DFT results

crystal  symmetry  case  functional  result
Rb2Hg2SnTe4  C2/m  interstitial H, in the growth that favours it most  r2SCAN+rVV10 with HSE06 band edges  formation energy at the VBM for charge state +1 0.93 eV; formation energy at the VBM for charge state -1 2.10 eV
LaOPZn  P4/nmm  Li_Zn, optimal growth conditions for forming the defect  r2SCAN with HSE06 band edges  formation energy at the VBM for charge state 0 0.39 eV; formation energy at the VBM for charge state -1 0.41 eV